Calculated properties

crystal & symmetry & system & theory & result \\
\hline
VS2 & P-3m1 & Sb substituting for S, 25% Sb & r²SCAN+rVV10 & density of states within about 0.4 eV of the Fermi level 0.510 states/eV per atom; spin polarisation near the Fermi level 33.47 %; net spin moment of the cell 2.058 μB; largest spin moment on one atom 1.260 μB \\
β-Sn3N4 & - & (0001) surface, 3.4 Å slab & PBE & electron affinity 5.06 eV \\